Simulation summary

Task: estimate the PBEsol+U result for an isolated sheet of vanadium disulfide (VS2) (biaxial in-plane strain ε = +1%).
Answer: lowest Γ-point phonon frequency excluding acoustic modes (imaginary reported as negative) 209.3 cm⁻¹